Y2Pt4InAl (space group P-3m1) / DFT (r2SCAN) / bare intraband plasma frequency ħω_p 4.75 eV / minimum Drude plasma frequency over polarization directions 3.96 eV / first (lowest) plasmon energy 12.85 eV / −ε′/ε″ (633 nm) 0.29 / solar absorptance at zero transmittance 39 % / daylight transmittance of a 10 nm film 35 %
Sr2MgRh4P3 (space group P-4m2) / DFT (r2SCAN) / bare intraband plasma frequency ħω_p 3.39 eV / minimum Drude plasma frequency over polarization directions 3.28 eV / first (lowest) plasmon energy 16.62 eV / solar absorptance at zero transmittance 45 % / daylight transmittance of a 10 nm film 29 % / energy width ΔE of the hyperbolic window 0.00 eV